| Crystal | Space group | Case | Method | Remark | Result |
|---|---|---|---|---|---|
| Mo2C | Pbcn | O trapped at a vacancy of C, O next to 6 Mo | DFT (r2SCAN) | not checked against measurements; the lowest interstitial has a host atom off its site, which may take a high barrier to reach; in the undisturbed crystal it would dissolve less, bind to vacancies more strongly and perhaps move faster | E<sub>b</sub> of interstitial O to the vacancy (no ZPE, E<sub>b</sub> > 0 for attraction) 1.32 eV; interstitial O–vacancy binding energy including zero-point energy (positive = attractive) 1.36 eV |
| V<sub>2</sub>N | P-31m | O bound to the V vacancy, O adjacent to 5 V and 2 N | r²SCAN+rVV10 on rescaled r²SCAN geometries | not checked against measurements | E<sub>b</sub> of interstitial O to the vacancy (no ZPE, E<sub>b</sub> > 0 for attraction) 1.06 eV; vacancy trap binding energy for the oxygen interstitial (attraction positive, r2SCAN ZPVE included) 1.06 eV |
| TiTaN<sub>2</sub> | I4<sub>1</sub>/amd | O bound to the Ti vacancy, O with 1 Ti + 2 Ta + 3 N neighbours | DFT (r2SCAN) | not checked against measurements; the real crystal is probably full of vacancies, unlike this ideal one | E<sub>b</sub> of interstitial O to the vacancy (no ZPE, E<sub>b</sub> > 0 for attraction) 0.78 eV; interstitial O–vacancy binding energy including zero-point energy (positive = attractive) 0.78 eV |